DFT results

According to r2SCAN, a Ga_{Si} center in HfSiC2 (space group #160) (1 out of 7) has a ΔE_sub of 1.61 eV.
According to PBE, N substituting for C (site 1 of 3) in Ta4C3 (space group R3m) (1 in 12) has a ΔE_sub of -0.62 eV.
At the PBE+D3(BJ) level, a Se_{As} center in ordered AlSb0.5As0.5 (space group #115) (1 out of 8) (remark: doubtful: it includes the strain energy of another functional's geometry) shows a ΔE_sub of 0.38 eV.
According to PBEsol, Sb substituting for Ti in BaTiO3 (space group Amm2) (1 in 6) (remark: doubtful) has a ΔE_sub of 5.94 eV.
According to MS2, a Ge_{C} center in Hf4CN3 (space group #221) (1 out of 4) (remark: doubtful: it includes the strain energy of another functional's geometry) has a ΔE_sub of 4.68 eV.
According to LDA, an In_{Ga} center in Ti2Ga (space group #194) (1 out of 12) has a ΔE_sub of 1.01 eV.
At the SevenNet-l3i5 (machine-learned potential) level, a Sn_{Sb} center in ordered Ga0.5Al0.5As0.5Sb0.5 (space group #25) (-3% (001) epitaxial strain ({001} in tetragonal indexing), dopant fraction 1/8) shows a ΔE_sub of 0.50 eV.
According to MACE-MPA-0 (machine-learned potential), a Sn_{Mo} center in VMoN2 (space group #187) (1 out of 8) has a ΔE_sub of 4.20 eV.
According to PBE, a Ge_{Bi} center in CsBi2 (space group #227) (1 out of 16) (remark: doubtful: it includes the strain energy of another functional's geometry) has a ΔE_sub of 0.69 eV.
According to PBE+D3(BJ), Br substituting for S in Sb2SSeTe (space group R3m) (under -1.5% of biaxial strain in the (0001) plane, 1 in 7) has a ΔE_sub of 0.61 eV.
According to PBE+D3(BJ), Zn substituting for Al in AlBNP (space group P3m1) (1 in 9) has a ΔE_sub of 4.11 eV.
At the PBEsol level, substitutional vanadium on the Ti site in TiAl (titanium aluminide) (space group #12) (1 out of 18) shows a ΔE_sub of 0.61 eV.